formula, space group, system, theory, remark, result, lab value
K2PdBi2, "Cmcm, orthorhombic", -, r2SCAN+rVV10, -, density 6.00 g/cm³; energy above competing phases -10 meV/atom; cohesive energy 2.73 eV/atom, -
Bi4SnTe7, "P-3m1, trigonal", -, hybrid DFT (HSE06), -, calculated least direct gap 0.64 eV, -
Nb4TcSi3, "I4/mcm, tetragonal", -, DFT (r2SCAN), -, energy of formation -0.68 eV per atom, -
Li2ReO3, "C2/m, monoclinic", -, DFT (r2SCAN), -, density 7.99 g/cm³; energy above competing phases 20 meV/atom; cohesive energy 5.15 eV/atom, -
CuReN2, "P63/mmc, hexagonal", -, DFT (r2SCAN), -, energy given off on taking up O2 4.27 eV per molecule; mass that the first step takes up as O2 11.5 %, -
FeAu3Cl6, "R-3, rhombohedral", -, r2SCAN+U+rVV10, -, density 6.21 g/cm³, -
BaPd4Ge4, "P4/mbm, tetragonal", -, DFT (r2SCAN), -, net moment 0.00 μB per atom, -
CsNaAl2O4, C2, -, "a learned potential, which relaxed it where DFT didn't", -, "volume, as a learned potential alone relaxes it 14.72 Å³ per atom; formation energy, as a learned potential alone relaxes it -2.852 eV per atom; energy above rivals, as a learned potential alone relaxes it 78 meV per atom", -
Zr4NbGa3, "I4/mcm, tetragonal", -, DFT (PBE), -, calculated band gap 0.00 eV, -
ScPdZn, "Cmcm, orthorhombic", -, DFT (r2SCAN), -, shear modulus 46 GPa; Young's modulus 122 GPa, -
La4Pt3Si2Te2, Imm2, -, DFT (PBE), -, energy of formation -1.26 eV per atom, -
InCr3Se2S4, "Imm2, orthorhombic", -, DFT (r2SCAN), the magnetic order is undecided, net moment 0.90 μB per atom, -
CsCa2H5, "I4/mcm, tetragonal", -, DFT (r2SCAN), -, density 2.50 g/cm³; energy above competing phases 40 meV/atom; cohesive energy 2.60 eV/atom, -
Mg4P2Te, "R3m, rhombohedral", -, hybrid DFT (HSE06), -, energy of formation -0.76 eV per atom, -
K2Cd2O3, "P21/c, monoclinic", -, DFT (r2SCAN), -, energy of formation -1.29 eV per atom, -
TiRuO4, "P21/c, monoclinic", -, r2SCAN+U, -, largest atomic moment 0.98 μB; magnetisation 0.00 T; lead of parallel spins over the best other order -166.4 meV per magnetic atom, -
Cs6Au3Bi, C2/m, -, DFT (PBE), -, net moment 0.00 μB per atom, -
La2NiCrO6, "P21/c, monoclinic", -, DFT (r2SCAN), -, net moment 0.40 μB per atom, -
CsPrZnTe3, "Cmcm, orthorhombic", -, hybrid DFT (HSE06), 4f levels left out, calculated least direct gap 2.07 eV, "band gap 2.12 eV (orthorhombic, approximate)"
manganese(III) oxide hydroxide (MnO(OH)), "Cm, monoclinic", -, DFT-LDA, -, energy of formation -1.58 eV per atom, "MnO(OH) (monoclinic, P21/c): formation enthalpy -577 kJ/mol (298 K)"
CuTa3S6, "P63/mcm, hexagonal", -, r2SCAN+rVV10, -, net moment 0.00 μB per atom, -
Tl3ZnBr5, "Pnma, orthorhombic", no spin, r2SCAN+rVV10, -, calculated least direct gap 3.59 eV, -
SrMn2H6, "Imma, orthorhombic", -, DFT (r2SCAN), -, largest atomic moment 3.00 μB; magnetisation 0.00 T; size of the spin polarisation at Fermi level 0.0 %; lead of parallel spins over the best other order -35 meV per magnetic atom, -
SrBe(OH)4, C2, -, hybrid DFT (HSE06), -, calculated band gap 6.16 eV, -